Calculated properties

bare, distorted (100) surface of cubic TaN, Si atom (bonded to N and 3 C) of intact adsorbed SiMe3(NMe2), 0.65 nm⁻² coverage by PBEsol ΔSCF on r2SCAN+rVV10 geometries (remark: its lab check passed, but had no case like this; the thin slab distorts; the surface is metastable, as it has a lower form; the slab is probably too thin, so it may be 0.4 eV off; at best metastable, as a reacted form is lower; the hole is probably overscreened in this small cell) => Si 2p3/2 XPS peak position on a Fermi-referenced binding-energy scale calibrated with one measured line 102.26 eV
aqueous-phase deprotonation reaction [Ru(OH)(H2O)5]²⁺ → [Ru(OH)2(H2O)4]⁺ + H⁺ by r2SCAN-D4/SMD//B3LYP-D4 with 12 explicit outer waters (remark: the same calculation in ωB97M-V/SMD missed its lab check; the method's mean absolute error on like measurements is 2.6 log units) => ionisation constant pKa at 25 °C 1.6
gas-phase ion-pair formation e⁻ + GeMe3(CH2tBu) → GeMe3⁻ + CH2tBu⁺ (rearranged) + e⁻ by ωB97M-V//ωB97X-D3(BJ) (remark: not checked against measurements) => 0 K thermochemical threshold energy 8.47 eV
TiI4* + AlH3* → AlH3I* + TiI3* on Al3Ti(110) (Al termination) by r2SCAN+rVV10//rev-vdW-DF2 (remark: the same calculation in rev-vdW-DF2 missed its lab check; may include the slab's own magnetism; no saddle was found on the path) => barrier along the proposed path, relative to the separately adsorbed reactants 0.53 eV